DFT results

At the DFT (r2SCAN) level, Ru substituting for W in WAs2 (C2/m) (1 in 12) shows a mean density of states in a window of roughly ±0.4 eV centred on EF of 0.360 states/eV per atom.